Calculated properties

GGA-PBE run on rhombohedral Cu₃NbSeS₃ (space group R3m) finished: electron effective mass = 1.23 m_0
GGA-PBEsol run on orthorhombic MgV₂O₆ (magnesium metavanadate) (space group Amm2) (remark: doubtful) finished: electron effective mass = 1.71 m_0
PBE+D3(BJ) run on HfZrN2Cl2 (space group C2/m) finished: electron effective mass = 0.91 m_0
GGA-PBEsol run on monoclinic InAlO₃ (space group C2/m) finished: electron effective mass = 0.28 m_0
AM05 run on MgZnSe2 (space group P3m1) finished: electron effective mass = 0.13 m_0
DFT-LDA run on trigonal HfSiC₂ (space group P3m1) finished: electron effective mass = 0.33 m_0
GGA-PBE run on cubic ordered Cs₀.₂₅Rb₀.₇₅H (space group Pm3̄m) finished: electron effective mass = 0.48 m_0
DFT-LDA run on monoclinic ordered GeS₀.₂₅Se₀.₂₅Te₀.₅ (space group Pm), freestanding sheet, 2-layer slab (remark: doubtful: the gap is so narrow that the bands may be inverted) finished: electron effective mass = 0.16 m_0
GGA-PBEsol run on Mg3Si2GeN3P3 (space group P31m) (remark: doubtful) finished: electron effective mass = 0.46 m_0
MS2 run on rhombohedral ordered Zn₀.₅Cd₀.₅SnO₃ (space group R3) finished: electron effective mass = 0.18 m_0
DFT-LDA run on monoclinic Sn₂PtS₃Se₃ (space group Cm) (remark: doubtful) finished: electron effective mass = 0.60 m_0
rev-vdW-DF2 run on HfSSe (space group P2/m), sheet, 3 layers finished: electron effective mass = 0.33 m_0
GGA-PBEsol run on tetragonal ordered Ba₀.₅Sr₀.₅ZrO₃ (space group I4̄2m) finished: electron effective mass = 0.71 m_0
r2SCAN+rVV10 run on monoclinic SnPtS₂Se₂ (space group P2/m), freestanding sheet, number of layers: 1 finished: electron effective mass = 0.45 m_0
GGA-PBE run on monoclinic AlIn₂Ga₃N₆ (space group Cm) finished: electron effective mass = 0.12 m_0
PBE+D3(BJ) run on WMoSe4 (space group Pmma), sheet, 2 layers finished: electron effective mass = 0.67 m_0
GGA-PBEsol run on ZnCd3Te2Se2 (space group Cmm2) finished: electron effective mass = 0.06 m_0
mBJ run on AlIn3P2Sb2 (space group Cm) finished: electron effective mass = 0.08 m_0
mBJ run on Mg4SiGe3N8 (space group P1) finished: electron effective mass = 0.33 m_0
DFT-LDA run on orthorhombic ordered Mg₀.₈Cd₀.₂O (space group Immm) finished: electron effective mass = 0.34 m_0
GGA-PBEsol run on trigonal Sr₂CaF₆ (space group P3̄m1) finished: electron effective mass = 0.52 m_0
GGA-PBE run on Ti2N2O (space group Cmc21) finished: electron effective mass = 0.94 m_0
DFT-LDA run on triclinic ordered Al₀.₇₅Ga₀.₂₅Te₀.₂₅Se₀.₂₅S₀.₅ (space group P1) finished: electron effective mass = 0.42 m_0
GGA-PBEsol run on LiY3S3Te2 (space group P-62m) (remark: doubtful) finished: electron effective mass = 2.23 m_0